Computed values

According to PBEsol, polar orthorhombic (Pca21) HfO2 with Ca on 6.25% of the cation sites and compensating vacancies on 3.12% of the O sites (fully relaxed, one Hf30Ca2O62 special quasirandom structure (SQS), single-domain, x_1 along the long axis and x_3 along P, with P referenced to fluorite) (remark: not checked against measurements) has an elastic stiffness C44 of 83 GPa, an elastic stiffness C55 of 76 GPa and an elastic stiffness C66 of 109 GPa.
At the r2SCAN level, ZnO (hexagonal, P63mc) with 2.78% Ga occupancy on the Zn site (1.2×10²¹ cm⁻³) (periodically doped with neutral impurities, r2SCAN cell parameters from before doping, excluding SOC) (remark: not checked against measurements) shows a dopant scattering strength for electrons 1.05 eV from the band edge at scattering vector 0.60 Å⁻¹, as rms matrix element times cell volume of 40 eV Å³.
According to RPBE on r2SCAN geometries, one impact of a neutral 50 eV Ar atom on MoS2 in the monolayer limit (incident along the normal, aimed at a point 0.1 Å from the highest atom, which is S, on a line that passes 0.10 Å from S at the top and 1.73 Å from Mo 1.6 Å below the top, slab at 0 K) (remark: not checked against measurements; one trajectory, not a mean) has a net energy change of the relaxed slab plus any departed species at rest, relative to the pristine slab and the free projectile of 5.08 eV.
At the rev-vdW-DF2 level, a 4-atom Al cluster on Si(111), with one CH3 on each top Si atom (unreacted with the surface) (remark: the same calculation in r2SCAN+rVV10 missed its lab check) shows an energy of the heaped or upright form less the flat-lying form of 0.09 eV.
At the ωB97X-D3(BJ) level, gaseous GeH2(OH)2⁻ (doublet, anion of: dihydroxygermane) (remark: the ion is at best metastable) shows a highest spin population (Hirshfeld) on one monatomic H ligand of the Ge center of 0.05 and a net Hirshfeld spin on each coordinated OH group of 0.19.
According to a collision-limit estimate on ωB97M-V//PBE0-D3(BJ) with Lindemann falloff, the gas-phase reaction AlHI2 → AlHI + I (remark: not checked against measurements) has a log10 of the upper limit to the rate constant in s⁻¹ at 300 °C in 100 Pa of N2 of -17.5.
At the r2SCAN on r2SCAN+rVV10 geometries level, one Ne atom in Al2O3 (amorphous) (most favorable site in one cell, center to nearest glass atom 2.49 Å before insertion, shortest contact after insertion 2.62 Å for Ne–Al) (remark: not checked against measurements; a learned potential made the glass) shows an insertion energy (from the gas phase, negative when bound) of 0.21 eV.
At the rev-vdW-DF2 level, adsorbed layer of C atoms on Rh(211) (simulation cell of 1.07 nm² in the surface plane) (remark: a forced packing, past saturation) shows a work function at an adsorbate density of 16.9 nm⁻² of 6.25 eV and an average net Bader charge on each adsorbate at 16.9 nm^-2 of -0.19 e.